DFT results

Within r2SCAN meta-GGA, PtBr3 (C2/c) is found to have an average nearest-neighbor distance around Br (CN = 2) of 2.569 Å.
Within HSE06 hybrid DFT, Tl₃Cs₂Br₅ (C2/m) is found to have an average nearest-neighbor distance around Br (CN = 2) of 3.292 Å.